Formula, Symmetry, Case, Method, Remark, Isotropic ⁹¹Zr hyperfine coupling a [MHz]
monoclinic O₂Zr, No. 14, "nitrogen interstitial (Nᵢ), charge +2, spin 1/2, about C1 symmetry, nucleus: Zr with 7 O at 2.03 to 2.28 Å, 2.96 Å from the atom with the most spin", HSE, the isotropic part is numerically unsure by about 3 MHz; the isotropic part lacks core polarization, -14.1
ordered Hf₀.₅Zr₀.₅O₂, No. 7, "oxygen–hydrogen complex (Oᵢ–Hᵢ), polar orthorhombic phase, Hf and Zr in alternate (001) planes, charge 0, spin 1/2, about C1 symmetry, nucleus: Zr with 7 O at 2.10 to 2.24 Å, 3.6 Å from the atom with the most spin", r2SCAN on HSE06 geometries, this charge is never the stable one; the isotropic part is numerically unsure by about 3 MHz; the isotropic part lacks core polarization; in a test radical the isotropic part was over 25% off the all-electron value, 7.43